Within r2SCAN + one-dimensional multiphonon theory with HSE06 coupling, Se replacing O (SeO) in monoclinic zirconium oxide (O site type: 3 × Zr at mean 2.09 Å, spin polarization 0 μB at q = +2 and 1 μB at q = +1, metastable minimum used for q = +2) (remark: it has rearranged away from the named sites; one charge is never the lowest (negative U); from an extrapolated curve; other routes probably dominate; depends on where the coupling is taken; such values missed their lab check badly, and real capture can be far faster) is found to have a σ$_n$ (direct multiphonon, 300 K, q = +2) of 4.6e-15 cm².
An Al vacancy (VAl) in theta-aluminium oxide (Al site type: 4 × O at mean 1.77 Å, spin polarization 2 μB at q = -1 and 1 μB at q = -2, metastable minimum used for q = -1) was studied in DD-r2SCAN + one-dimensional multiphonon theory with HSE06 coupling (remark: from an extrapolated curve; near or past the s-wave limit, so it only shows fast capture; depends on where the coupling is taken; such values missed their lab check badly, and real capture can be far faster), where its hole capture cross-section σ$_p$ at 300 K via direct multiphonon emission, defect charge q = -2 before capture equals 2.6e-14 cm².
Within DD-r2SCAN + one-dimensional multiphonon theory with HSE06 coupling, Ge on Si's site next to a vacancy of Si in 4H-SiC in P63mc (on the quasi-cubic site of Si and the quasi-cubic site of Si, net spin 2 μB at charge -2 and 1 μB at charge -3) (remark: the spin is unsure; the pair isn't bound at some charges; the carrier changes its orbital on the way; from an extrapolated curve; such values missed their lab check badly, and real capture can be far faster) is found to have a σ$_n$ (direct multiphonon, 300 K, q = -2) of 4.9e-21 cm².
The Li-Sn pair (LiZn–SnGa) in indium gallium zinc oxide in P2/m (cation-ordered structure, total magnetic moment 1 μB for q = +1 and 0 μB for q = 0) was studied in HSE06 + one-dimensional multiphonon theory (remark: the carrier changes its orbital on the way; from an extrapolated curve; such values missed their lab check badly, and real capture can be far faster), where its hole capture cross-section σ$_p$ at 300 K via direct multiphonon emission, defect charge q = 0 before capture equals 4.1e-17 cm², its hole capture cross-section σ$_p$ at 150 K via direct multiphonon emission, defect charge q = 0 before capture equals 3.3e-18 cm², its hole capture cross-section σ$_p$ at 450 K via direct multiphonon emission, defect charge q = 0 before capture equals 1.3e-16 cm², its C$_p$ (300 K, direct multiphonon capture, defect charge q = 0 before capture) equals 3.3e-10 cm³/s and its apparent activation energy E$_σ$ for hole capture at charge 0, from the cross-section near 300 K equals 0.08 eV.
The O-vacancy pair (ON–VGa) in gallium(III) nitride (spin state with total moment 1 μB for defect charge -1 and 0 μB for defect charge -2) was studied in HISS + one-dimensional multiphonon theory with HSE06 coupling (remark: other routes probably dominate; such values missed their lab check badly, and real capture can be far faster), where its σ$_n$ (direct multiphonon, 300 K, q = -1) equals 5.8e-23 cm².
Co replacing La (CoLa) in hexagonal lanthanum(III) oxide (spin state with total moment 4 μB for defect charge 0 and 3 μB for defect charge -1) was studied in r2SCAN + one-dimensional multiphonon theory with HSE06 coupling (remark: the host also self-traps holes; from an extrapolated curve; other routes probably dominate; such values missed their lab check badly, and real capture can be far faster), where its hole capture cross-section σ$_p$ at 300 K via direct multiphonon emission, defect charge q = -1 before capture equals 7.2e-17 cm².
Within r2SCAN + one-dimensional multiphonon theory with HSE06 coupling, Pd on Ga's site in zinc-blende GaAs in F-43m (net spin 3 μB at charge 0 and 2 μB at charge -1) (remark: the spin is unsure; from an extrapolated curve; other routes probably dominate; such values missed their lab check badly, and real capture can be far faster) is found to have a σ$_n$ (direct multiphonon, 300 K, q = 0) of 3.8e-20 cm² and a hole capture cross-section σ$_p$ at 300 K via direct multiphonon emission, defect charge q = -1 before capture of 2e-16 cm².
The Ag-vacancy pair (AgZn–VZn) in zinc(II) oxide (spin state with total moment 0 μB for defect charge -1 and 1 μB for defect charge -2) was studied in HISS + one-dimensional multiphonon theory with HSE06 coupling (remark: a lower electronic state was found; other routes probably dominate; depends on where the coupling is taken; such values missed their lab check badly, and real capture can be far faster), where its hole capture cross-section σ$_p$ at 300 K via direct multiphonon emission, defect charge q = -2 before capture equals 1.9e-15 cm².
Within r2SCAN + one-dimensional multiphonon theory with HSE06 coupling, substitutional W (WGe) in germanium (spin state with total moment 2 μB for defect charge 0 and 1 μB for defect charge -1) (remark: the spin is unsure; one charge would lose its carrier to a band; other routes probably dominate; such values missed their lab check badly, and real capture can be far faster) is found to have a σ$_n$ (direct multiphonon, 300 K, q = 0) of 3.2e-22 cm².
Within HISS + one-dimensional multiphonon theory with HSE06 coupling, Al on Hf's site next to a vacancy of O in monoclinic HfO2 in P21/c (on the O site with 4 Hf neighbours at a mean 2.20 Å, net spin 1 μB at charge 0 and 0 μB at charge -1, in a metastable form at charge 0) (remark: such values missed their lab check badly, and real capture can be far faster) is found to have a σ$_n$ (direct multiphonon, 300 K, q = 0) of 6.4e-17 cm².
Within DD-r2SCAN + one-dimensional multiphonon theory with HSE06 coupling, Al on Ga's site next to a vacancy of O in beta-Ga2O3 in C2/m (on the O site with 3 Ga neighbours at a mean 1.91 Å and the Ga site with 6 O neighbours at a mean 2.00 Å, net spin 1 μB at charge +1 and 0 μB at charge 0, in a metastable form at charge 0) (remark: one charge is never the lowest (negative U); the pair isn't bound at some charges; one vibration describes it poorly; the host also self-traps holes; such values missed their lab check badly, and real capture can be far faster) is found to have a hole capture cross-section σ$_p$ at 300 K via direct multiphonon emission, defect charge q = 0 before capture of 1.1e-20 cm².
The Zr-Zr pair (ZrSi–ZrSi) in alpha-quartz silicon dioxide (spin state with total moment 1 μB for defect charge +1 and 0 μB for defect charge 0) was studied in DD-r2SCAN + one-dimensional multiphonon theory with HSE06 coupling (remark: it has rearranged away from the named sites; the pair isn't bound at some charges; one vibration describes it poorly; from an extrapolated curve; other routes probably dominate; such values missed their lab check badly, and real capture can be far faster), where its hole capture cross-section σ$_p$ at 300 K via direct multiphonon emission, defect charge q = 0 before capture equals 1.4e-15 cm².